First-principles data

According to r²SCAN+U+rVV10, CrReOF5·4H2O (111) (space group P2_1, monoclinic) (remark: may be polar) has a specific surface energy of 0.54 J m⁻².
According to AFQMC on cohesion (with the RPA's size correction), ZnGaPS (space group R3m) has an E_coh (AFQMC) of 3.457 eV/atom and a relative correlation contribution to the cohesive energy of 42 %.